Simulation summary

compound; space group; method; result
Fr2AgScBr6; Fm-3m; r2SCAN+rVV10; "density of states effective mass for electrons 15 m₀; conduction-band effective DOS at 300 K 1.4e+21 cm^-3; splitting between the lowest and second-lowest conduction bands 0.00 eV; valence-band hole effective mass 0.89 m₀; density of states effective mass of holes 7.0 m₀; effective density of states at the valence band edge at 300 K 4.7e+20 cm^-3"
K2RhBr2Cl4; I4/mmm; r2SCAN+rVV10; "L* (CIELAB colour) 47; CIE a* 1; color parameter b* -13; C*ab 13"
tetragonal Ru5Al4Si; P4/mmm; r2SCAN meta-GGA; "Vzz at the Si nucleus -0.64 ×10²¹ V/m²; EFG asymmetry parameter η at the Si site 0.00"
monoclinic Ba2Ca3Au4; P21/c; r2SCAN meta-GGA; "Ba 5d partial density of states at the Fermi level per eV per Ba atom 0.79; Ca 3d partial density of states at the Fermi level per eV per Ca atom 0.37; Au 5d partial density of states at the Fermi level per eV per Au atom 0.034"
SnNbF7; P21/m; r2SCAN+rVV10; "Bader partial charge averaged over Sn sites 1.74 e; Bader partial charge averaged over Nb sites 3.14 e; Bader partial charge averaged over F sites -0.70 e"
orthorhombic Sc4IrAl3; Pmmm; r2SCAN meta-GGA; "ħω_p (intraband, unscreened) 2.98 eV; lowest principal unscreened plasma frequency 1.96 eV; lowest plasmon energy 14.42 eV; solar absorptivity of the opaque material 45 %; luminous transmittance T_lum for a 10 nm thin film 19 %; energy width ΔE of the hyperbolic window 0.00 eV"
rhombohedral Ba2Pd2Ag15; R-3m; r2SCAN meta-GGA; "Vzz at the Ba nucleus 1.78 ×10²¹ V/m²; EFG asymmetry parameter η at the Ba site 0.00; absolute value of the nuclear quadrupole coupling constant of barium 10.2 MHz; highest nuclear quadrupole resonance frequency of barium 5.08 MHz; Vzz at the Pd nucleus 3.23 ×10²¹ V/m²; EFG asymmetry parameter η at the Pd site 0.00"
YPt2Ga; P63/mmc; r2SCAN meta-GGA; bulk modulus B 141 GPa
double perovskite Ba2NiMoO6; -; r2SCAN+U; "B/G ratio 1.87; longitudinal speed of sound 6.08 km s⁻¹; shear sound velocity 3.40 km s⁻¹; average acoustic velocity 3.78 km s⁻¹; θD 477 K; κph,min 1.3 W/m·K"
VNiZn2; P4/mmm; r2SCAN meta-GGA; "plasma frequency ωp 3.12 eV; square root of the mean-square Fermi velocity 4.58 ×10⁵ m/s; electrical resistivity times electron MFP 24.7 ×10⁻¹⁶ Ω m²; smallest principal plasma frequency 2.63 eV; maximum plasma energy ħω_p 3.33 eV; ρ × λ (best axis) 20.9 ×10⁻¹⁶ Ω m²"
monoclinic La2Ge2Si; C2/m; r2SCAN meta-GGA; "electron occupation of the 5d subshell per lanthanum atom 2.2; occupied La 5d band centre relative to EF -2.29 eV; electron occupation of the 4f subshell per lanthanum atom 0.2; occupied La 4f band centre relative to EF -1.52 eV; electron occupation of the 4s subshell per germanium atom 1.3; occupied Ge 4s band centre relative to EF -8.71 eV"
Y3PtAu2In3; P-62m; r2SCAN meta-GGA; DOS at EF with SOC 0.44 per eV per atom